Q: What does r2SCAN give for Pd3Te2 (R32)?
A: The elastic constant C$_{11}$ is 138 GPa, the elastic constant C$_{12}$ is 84.2 GPa, the elastic constant C$_{13}$ is 51.7 GPa, the elastic constant C$_{33}$ is 132 GPa, the elastic constant C$_{44}$ is 36.1 GPa and the elastic constant C$_{14}$ is 7.5 GPa.

Q: What does r2SCAN give for grossite (monocalcium dialuminate)?
A: The elastic constant C$_{11}$ is 246 GPa, the elastic constant C$_{12}$ is 75.4 GPa, the elastic constant C$_{13}$ is 53.3 GPa, the elastic constant C$_{22}$ is 193 GPa, the elastic constant C$_{23}$ is 90.2 GPa and the elastic constant C$_{33}$ is 246 GPa.